DFT results

When trigonal GaAlAs₂ (space group P3m1, no. 156) is calculated with GGA-PBEsol, the elastic constant C33 is 150.6 GPa, the elastic constant C44 is 32.26 GPa, the ν_VRH is 0.262, the HV (empirical estimate) is 6.050 GPa, the vL (polycrystal) is 5.254 km/s and the aggregate shear-wave velocity VS is 2.985 km/s.